- orthorhombic Zn₃(SeH)₂Se₂ [Fdd2]: DFT-HSE06 calculated band gap 3.02 eV
- tetragonal Hg₂AuAlS₄ [I4̄2m]: DFT-r2SCAN calculated band gap 0.31 eV
- tetragonal Y₂IrO₆ [P4₂/mnm]: DFT-HSE06 calculated band gap 1.78 eV
- triclinic Li₁₈(AsO₅)(AsO₄)₅ [P1]: DFT-HSE06 calculated band gap 5.31 eV